Computed values

formula & symmetry & theory & result \\
\hline
Y$_{8}$Bi$_{3}$AsTe$_{4}$ & R$\bar{3}$m & r²SCAN+rVV10 & Y 4d orbital occupancy per atom 2.1; Bi 6s orbital occupancy per atom 1.6; occupied Bi 6s band centre relative to E$_{F}$ -11.54 eV; Bi 6p orbital occupancy per atom 3.9; occupied Bi 6p band centre relative to E$_{F}$ -2.94 eV; As 4s orbital occupancy per atom 1.5 \\
Ca$_{3}$YSc$_{3}$Te$_{8}$ & R$\bar{3}$m & r²SCAN+rVV10 & shortest Sc–Te bond length 2.95 angstrom; shortest Y–Te bond length 3.08 angstrom; shortest Ca–Te bond length 3.11 angstrom \\
CsRbSiTe$_{2}$Se & C2/m & r²SCAN+rVV10 & effective mass of holes in the b direction 1.1 m₀; effective hole mass along a direction tilted 13° from the normal to the a–b plane 2.0 m₀; valence-band hole effective mass at an angle of 13° to a 6.0 m₀ \\
C$_{16}$H$_{17}$ClO & P$\bar{1}$ & r²SCAN+rVV10 & VB1–VB2 splitting 0.01 eV \\
Ti$_{3}$Ta$_{2}$Al$_{3}$ & Immm & DFT (r2SCAN) & shear modulus μ 55.0 GPa; E 146 GPa; transverse contraction ratio 0.32; density 7.31 g/cm^3; bulk modulus 138 GPa; A$_{U}$ 6.1 \\
C6H4Cl2O2 & P21/c & hybrid DFT (HSE06) & calculated lowest direct bandgap 4.79 eV; calculated band gap including spin-orbit coupling 4.79 eV \\
Ba$_{3}$Au$_{2}$Zn$_{2}$Sb$_{4}$ & P$\bar{3}$m1 & r²SCAN+rVV10 & real part of the dielectric function at 633 nm 14; Im(ε) at 633 nm 22 \\
Ca2ScUO6 & P21/c & hybrid DFT (HSE06) & calculated lowest direct bandgap 3.89 eV \\